DFT results

1. amorphous copper-titanium-niobium-silicon (50 at.% Cu, 21 at.% Ti, 10 at.% Nb and 19 at.% Si): r2SCAN (remark: a learned potential made the glass) density 6.831 g/cm³, mean bond length 2.682 Å, formation energy -0.166 eV/atom
2. amorphous Ta-Bi-Ti-O (cation ratio Ta:Bi:Ti = 50:39:11): r²SCAN+rVV10 (remark: a learned potential made the glass) density 8.018 g/cm³, Young's modulus 75.8 GPa, mean coordination of the cations 5.78, mean bond length 2.123 Å, formation energy -2.54 eV/atom
3. amorphous germanium-tellurium-sulfur (15 at.% Ge, 35 at.% Te and 50 at.% S): r²SCAN+rVV10 (remark: a learned potential made the glass) density 3.942 g/cm³, Young's modulus 17.9 GPa, mean coordination 2.37, mean bond length 2.402 Å, formation energy -0.0608 eV/atom
4. amorphous La₂₉.₃Zr₉.₈O₅₆.₁N₄.₉: r2SCAN (remark: a learned potential made the glass) static dielectric constant 23.8
5. amorphous Si26Sb5Te51Se18: r²SCAN with HSE06's shift (remark: a learned potential made the glass; this method failed a lab check: Tauc gap, between like materials) theoretical Tauc gap 1.31 eV
6. amorphous B₁₅.₄Si₁₂.₉Al₁₂.₁O₄₄.₇N₁₄.₉: r²SCAN with HSE06's shift (remark: a learned potential made the glass) theoretical Tauc gap 6.00 eV, refractive index at 633 nm 1.647
7. amorphous Bi/Nb-doped TiO₂ (12 cation % Bi and 12 cation % Nb): r²SCAN with HSE06's shift (remark: a learned potential made the glass) theoretical Tauc gap 3.84 eV, refractive index at 633 nm 2.424
8. amorphous Si90Mg10 oxynitride with 35% N: r²SCAN with HSE06's shift (remark: a learned potential made the glass) theoretical Tauc gap 5.36 eV, refractive index at 633 nm 1.669